DFT results

When tetragonal strontium lanthanum titanium oxide SrLaTi2O6 (I-42m) is calculated with PBEsol (remark: without LO-TO splitting), the top zone-centre optical mode is 738 cm-1.
When La2Si2O7 (C2/m) (on the lattice of La2Ti2O7) is calculated with r2SCAN+D3(BJ)-ATM (remark: without LO-TO splitting), the top zone-centre optical mode is 932 cm-1.
When Ag2ZnBr4 (I-4) is calculated with PBEsol (remark: without LO-TO splitting), the top zone-centre optical mode is 212 cm-1.
We ran r2SCAN on CrCuTe4 (P2/m) (remark: without LO-TO splitting) and found that its top zone-centre optical mode is 238 cm-1.
When A15 Cr3Si is calculated with SOGGA (remark: without LO-TO splitting), the top zone-centre optical mode is 434 cm-1.
When cubic intermetallic WAl (Fd-3m) is calculated with EAM (force field) (remark: without LO-TO splitting), the top zone-centre optical mode is 264 cm-1.
When orthorhombic Ga3PN2 (Cmc2_1) is calculated with r2SCAN (remark: without LO-TO splitting), the top zone-centre optical mode is 618 cm-1.
When tetragonal CsRbK2OI2 (I4mm) is calculated with r2SCAN (remark: without LO-TO splitting), the top zone-centre optical mode is 269 cm-1.